{"formula": "MoSSe", "sg": "P63mc, No. 186", "case": "two-dimensional (2D) nanosheet, layer number N = 1", "xc": "PBE+D3(BJ)", "remark": "doubtful", "ionization potential (IP) [eV]": 6.0}